Calculations on Ta2Fe6B (I4/mmm) with DFT-r2SCAN yield a resistivity times mean free path along worst axis of 19.6 ×10⁻¹⁶ Ω m². Calculations on Ag3Zn6Al (P21/m) with DFT-r2SCAN yield a resistivity times mean free path along worst axis of 12.8 ×10⁻¹⁶ Ω m². With DFT-r2SCAN, we obtain for La3Ga2Ge2 (C2/m) a resistivity times mean free path along worst axis of 29.8 ×10⁻¹⁶ Ω m². Calculations on Cu4NiSe4 (I-42m) with DFT-r2SCAN yield a resistivity times mean free path along worst axis of 35.0 ×10⁻¹⁶ Ω m². With DFT-r2SCAN, we obtain for Ca2Au4ZnSn3 (P-4m2) a resistivity times mean free path along worst axis of 19.6 ×10⁻¹⁶ Ω m². Calculations on TaNi2B4 (Immm) with DFT-r2SCAN yield a resistivity times mean free path along worst axis of 27.6 ×10⁻¹⁶ Ω m². Calculations on niobium ditelluride (P63/mmc) with r2SCAN+rVV10 yield a resistivity times mean free path along worst axis of 135 ×10⁻¹⁶ Ω m² and a spin polarisation of current of -22 %. Calculations on ThCo (Cmcm) with DFT-r2SCAN yield a resistivity times mean free path along worst axis of 18.4 ×10⁻¹⁶ Ω m². Calculations on TiNi9In2 (P4/mmm) with DFT-r2SCAN yield a resistivity times mean free path along worst axis of 19.1 ×10⁻¹⁶ Ω m² and a spin polarisation of current of 7 %. With DFT-r2SCAN, we obtain for ScZr2Pd2 (P4/mbm) a resistivity times mean free path along worst axis of 19.9 ×10⁻¹⁶ Ω m². Calculations on Sc3RhAu2 (P4/mmm) with DFT-r2SCAN yield a resistivity times mean free path along worst axis of 14.4 ×10⁻¹⁶ Ω m². Calculations on SrAg4Al9 (I4/mcm) with DFT-r2SCAN yield a resistivity times mean free path along worst axis of 19.9 ×10⁻¹⁶ Ω m².